Within rev-vdW-DF2, NH₂ on CO-precovered Ir(111) (7.8 CO/nm²) (simulation cell of 1.03 nm² in the surface plane) (remark: the layer rearranges into a higher form than its reference, and a lower one may exist) is found to have a shortest bond from adsorbate N to surface Ir of 2.11 Å and a N-H bond length within the adsorbate of 1.03 Å.